Calculated properties

Q: What does HSEsol give for 2H-WSe2 (space group P63/mmc)?
A: The highest phonon at Γ with LO-TO splitting is 324 cm⁻¹.

Task: estimate the revPBE result for rock-salt europium selenide (space group Fm-3m) (remark: the same as without the splitting, since it is a metal in revPBE).
Answer: highest phonon at Γ with LO-TO splitting 123 cm⁻¹
Measurements on EuSe (Fm-3m) find a zone-centre LO phonon of 189 cm⁻¹ (cubic, 2 K, IR measurement).

Q: What does revPBE+D3 give for B1 lead selenide?
A: The highest phonon at Γ with LO-TO splitting is 142 cm⁻¹ and the LO phonon at Γ is 142 cm⁻¹.
When it is measured, the zone-centre LO phonon is 133 cm⁻¹ (NaCl type, 300 K).

Task: estimate the r²SCAN, harmonic result for orthorhombic tantalum(V) nitride.
Answer: highest phonon at Γ with LO-TO splitting 954 cm⁻¹

Task: estimate the RPBE result for hcp zinc (space group P6_3/mmc) (remark: the same as without the splitting, since it has no polar mode).
Answer: highest phonon at Γ with LO-TO splitting 118 cm⁻¹

Task: estimate the r²SCANh result for NaCl-type sodium bromide.
Answer: highest phonon at Γ with LO-TO splitting 208 cm⁻¹ and LO phonon at Γ 208 cm⁻¹
In experiments on it, the zone-centre LO phonon is 209 cm⁻¹ (infrared reflectivity oscillator fit).

Task: estimate the PBE+U result for calcite-type iron borate.
Answer: highest phonon at Γ with LO-TO splitting 1302 cm⁻¹

Q: What does DFT-PBEsol give for Aurivillius-phase strontium bismuth niobate (space group Cmc2_1)?
A: The highest phonon at Γ with LO-TO splitting is 870 cm⁻¹.

Q: What does optB86b-vdW give for B1 lanthanum monosulfide (remark: the same as without the splitting, since it is a metal in optB86b-vdW)?
A: The highest phonon at Γ with LO-TO splitting is 265 cm⁻¹.

Q: What does revPBE give for double perovskite Cs2NaFeCl6 (space group Fm-3m)?
A: The highest phonon at Γ with LO-TO splitting is 251 cm⁻¹.

Q: What does r²SCAN0 give for scheelite-type calcium tungstate?
A: The highest phonon at Γ with LO-TO splitting is 967 cm⁻¹.

Task: estimate the vdW-DF-cx result for orthorhombic MgFe2O4 (magnesium ferrite) (space group Imma) (remark: the same as without the splitting, since it is a metal in vdW-DF-cx).
Answer: highest phonon at Γ with LO-TO splitting 623 cm⁻¹

Task: estimate the r²SCAN0 result for rock-salt RbBr (space group Fm-3m).
Answer: highest phonon at Γ with LO-TO splitting 126 cm⁻¹ and LO phonon at Γ 126 cm⁻¹
Measurements on it find a zone-centre LO phonon of 127 cm⁻¹ (infrared reflectivity oscillator fit).

Q: What does PBE+D3 give for Nb2AlC MAX phase (remark: the same as without the splitting, since it is a metal in PBE+D3)?
A: The highest phonon at Γ with LO-TO splitting is 651 cm⁻¹.

Task: estimate the SCAN result for titanium aluminum carbide 312 MAX phase (remark: the same as without the splitting, since it is a metal in SCAN).
Answer: highest phonon at Γ with LO-TO splitting 677 cm⁻¹

Q: What does r²SCAN+D3 give for delafossite LaCuO2 (space group R-3m)?
A: The highest phonon at Γ with LO-TO splitting is 708 cm⁻¹.

Q: What does BLYP give for tetragonal TmPO4 (thulium phosphate) (space group I4_1/amd)?
A: The highest phonon at Γ with LO-TO splitting is 1122 cm⁻¹.

Task: estimate the DFT-r2SCAN result for kyawthuite (bismuth antimonate) (space group C2/c).
Answer: highest phonon at Γ with LO-TO splitting 777 cm⁻¹

Q: What does r²SCAN+rVV10 give for ilmenite nickel titanate (remark: with HSE06's ε∞)?
A: The highest phonon at Γ with LO-TO splitting is 804 cm⁻¹.

Task: estimate the HSE06+D3 result for NaCl-type lithium bromide.
Answer: highest phonon at Γ with LO-TO splitting 357 cm⁻¹ and LO phonon at Γ 357 cm⁻¹
Measurements on it find a zone-centre LO phonon of 325 cm⁻¹ (NaCl type, infrared reflectivity oscillator fit).

Task: estimate the r²SCAN, harmonic result for LiYF4 (space group I41/a).
Answer: highest phonon at Γ with LO-TO splitting 587 cm⁻¹

Task: estimate the DFT-r2SCAN result for rock-salt europium telluride (remark: the same as without the splitting, since it is a metal in r²SCAN).
Answer: highest phonon at Γ with LO-TO splitting 110 cm⁻¹
In the lab, EuTe (phase not stated) shows a zone-centre LO phonon of 145 cm⁻¹ (1.8 K, resonant Raman scattering).

Q: What does BLYP give for zinc-blende gallium nitride?
A: The highest phonon at Γ with LO-TO splitting is 672 cm⁻¹ and the LO phonon at Γ is 672 cm⁻¹.
In experiments on it, the zone-centre LO phonon is 743 cm⁻¹ (3C, zero-pressure value of linear fit, Raman under pressure).

Task: estimate the DFT-HSE06 result for tetragonal WOCl4 (tungsten oxytetrachloride) (space group I4).
Answer: highest phonon at Γ with LO-TO splitting 966 cm⁻¹

Task: estimate the DFT (LDA) result for perovskite potassium copper fluoride (space group I4/mcm) (remark: the same as without the splitting, since it is a metal in LDA).
Answer: highest phonon at Γ with LO-TO splitting 483 cm⁻¹

Task: estimate the DFT (LDA) result for 1T-vanadium diselenide (remark: the same as without the splitting, since it is a metal in LDA).
Answer: highest phonon at Γ with LO-TO splitting 363 cm⁻¹

Task: estimate the PBEsol, harmonic, on the crystal relaxed again in that result for orthorhombic KNb3O8 (potassium triniobate) (space group Cmcm).
Answer: highest phonon at Γ with LO-TO splitting 983 cm⁻¹

Q: What does HSE06+D3 give for rock-salt europium sulfide?
A: The highest phonon at Γ with LO-TO splitting is 267 cm⁻¹ and the LO phonon at Γ is 267 cm⁻¹.
Experimentally, it has a zone-centre LO phonon of 278 cm⁻¹ (cubic, 2 K, IR measurement).

Task: estimate the DFT-PBEsol result for orthorhombic YFeO3 (space group Pnma).
Answer: highest phonon at Γ with LO-TO splitting 557 cm⁻¹

Task: estimate the r²SCAN+U result for monoclinic NiWO4 (nickel tungstate) (space group P2/c) (remark: with HSE06's ε∞).
Answer: highest phonon at Γ with LO-TO splitting 902 cm⁻¹

Q: What does DFT-PBEsol give for 3C-aluminum nitride?
A: The highest phonon at Γ with LO-TO splitting is 881 cm⁻¹ and the LO phonon at Γ is 881 cm⁻¹.
As measured, it has a zone-centre LO phonon of 897 cm⁻¹ (zincblende).

Q: What does RPBE give for tetragonal BiOBr (space group P4/nmm) (remark: it relaxed far from the starting structure)?
A: The highest phonon at Γ with LO-TO splitting is 481 cm⁻¹.